{"formula": "La2Pt4CuSi3", "sg": "P-4m2", "xc": "r2SCAN", "modulus of elasticity in shear [GPa]": 39.3, "tensile modulus [GPa]": 108, "Poisson's ratio": 0.38, "crystallographic density D_x [g/cm3]": 10.9, "bulk modulus B [GPa]": 150, "universal anisotropy index A^U": 3.2}
{"formula": "La3WN5", "sg": "No. 140", "xc": "r2SCAN", "modulus of elasticity in shear [GPa]": 66.6, "tensile modulus [GPa]": 170, "Poisson's ratio": 0.28, "crystallographic density D_x [g/cm3]": 7.82, "bulk modulus B [GPa]": 127, "universal anisotropy index A^U": 0.18}
{"formula": "Ca2Ag3Ga", "sg": "No. 8", "xc": "r2SCAN", "modulus of elasticity in shear [GPa]": 18.2, "tensile modulus [GPa]": 49.3, "Poisson's ratio": 0.35, "crystallographic density D_x [g/cm3]": 5.83, "bulk modulus B [GPa]": 54.8, "universal anisotropy index A^U": 0.34}
{"formula": "BaRh2Sn2", "sg": "No. 139", "xc": "r2SCAN", "modulus of elasticity in shear [GPa]": 34.0, "tensile modulus [GPa]": 87.1, "Poisson's ratio": 0.28, "crystallographic density D_x [g/cm3]": 7.94, "bulk modulus B [GPa]": 62.8, "universal anisotropy index A^U": 0.90}
{"formula": "Hf2CrPt", "sg": "P4/mmm", "xc": "r2SCAN", "modulus of elasticity in shear [GPa]": 66.7, "tensile modulus [GPa]": 176, "Poisson's ratio": 0.32, "crystallographic density D_x [g/cm3]": 14.5, "bulk modulus B [GPa]": 163, "universal anisotropy index A^U": 0.11}
{"formula": "Y2Pt4In3Sn", "sg": "No. 115", "xc": "r2SCAN", "modulus of elasticity in shear [GPa]": 27.8, "tensile modulus [GPa]": 77.4, "Poisson's ratio": 0.39, "crystallographic density D_x [g/cm3]": 11, "bulk modulus B [GPa]": 118, "universal anisotropy index A^U": 0.57}
{"formula": "VNi5Al4", "sg": "No. 123", "xc": "r2SCAN", "modulus of elasticity in shear [GPa]": 71.7, "tensile modulus [GPa]": 190, "Poisson's ratio": 0.32, "crystallographic density D_x [g/cm3]": 6.34, "bulk modulus B [GPa]": 179, "universal anisotropy index A^U": 4.2}
{"formula": "Mg2Pd3As", "sg": "No. 166", "xc": "r2SCAN", "modulus of elasticity in shear [GPa]": 40.2, "tensile modulus [GPa]": 109, "Poisson's ratio": 0.35, "crystallographic density D_x [g/cm3]": 7.36, "bulk modulus B [GPa]": 119, "universal anisotropy index A^U": 0.37}